First-principles data

At the r²SCAN level, CuCdGe2As4 in I-4 (-1.2% biaxial strain in the (001) plane) shows a lattice constant a of 5.694 Å, a lattice constant c of 11.37 Å, a density of 5.595 g/cm³, a mean distance to the nearest neighbour of 2.413 Å, a shortest distance from Ge to its first shell of neighbours of 2.445 Å and a longest distance from Ge to its first shell of neighbours of 2.460 Å. At the HISS level, Mn6NiBi2 in P-62m shows a calculated band gap of 0.00 eV. According to HISS, Kr in Fm-3m (at 4 GPa) has a calculated band gap of 9.63 eV. Experimentally, Kr (solid, Fm-3m) at ambient pressure has a band gap of 11.61 eV. According to PET-OMAD-S (machine-learned potential), PbMgSSe in R3m (at 6 GPa) has a volume of 20.9 Å³ per atom. According to PBEsol, CoNiFeCu in Pmm2 (+1.5% biaxial strain in the (001) plane) has a longest distance from Cu to its first shell of neighbours of 2.512 Å and a strain normal to the (001) plane of -1.126 %. According to LDA, CeFe2Al3 in P6/mmm (remark: not the ground state) has a density of states within about 0.2 eV of the Fermi level of 1.487 states/eV per atom, a spin polarisation near the Fermi level of -18.45 % and a largest spin moment on one atom of 0.706 μB. At the PET-OMat-S (machine-learned potential) level, AgSn5Sb4 in I4/mmm shows a lowest optical phonon at the zone centre (negative if imaginary) of 13.25 cm⁻¹. According to r2SCAN+D3(BJ), C16H8Br8GaS4Se8 in C2/c (-0.5% uniaxial strain along [001]) has a density of states within about 0.4 eV of the Fermi level of 0.069 states/eV per atom. At the PBEsol level, TaMoSi in Pnma shows a density of states within about 0.4 eV of the Fermi level of 0.665 states/eV per atom. At the PET-OMAD-S (machine-learned potential) level, LiNbPt2 in P4/mmm (remark: without LO-TO splitting) shows a highest zone-center phonon frequency of 450 cm⁻¹. At the r²SCAN level, GePbC in I41md shows a density of states within about 0.2 eV of the Fermi level of 0.477 states/eV per atom. According to PBEsol+DMFT, W3MoN4 in Fdd2 has a largest lasting moment of a d shell in the paramagnet of 0.077 μB, a largest instantaneous moment of a d shell of 1.707 μB and a mass enhancement of the quasiparticles of 1.040.